First-principles data

According to optB88-vdW//rev-vdW-DF2, the surface step SiCl4* → SiCl3* + Cl* on the Ni termination of δ-Ni2Si(100) (cell axes b < a < c) covered beforehand with 3.8 SiCl per nm² (periodic surface cell of 1.05 square nanometres) (remark: not checked against measurements) has a reaction energy (each species adsorbed separately) of -0.95 eV.